At the r2SCAN level, CdTe (cadmium telluride) (#216) (in biaxial tension in (110), equal strains in the plane, free along its normal) shows a d(Cd–Te) of the most stretched bond at biaxial strain ε = 0% of 2.838 Å, a d(Cd–Te) of the most stretched bond at biaxial strain ε = 0.8% of 2.850 Å, a d(Cd–Te) of the most stretched bond at biaxial strain ε = 2% of 2.868 Å, a d(Cd–Te) of the most stretched bond at biaxial strain ε = 4% of 2.905 Å, a d(Cd–Te) of the most stretched bond at biaxial strain ε = 6% of 2.948 Å and a d(Cd–Te) of the most stretched bond at biaxial strain ε = 8% of 2.997 Å.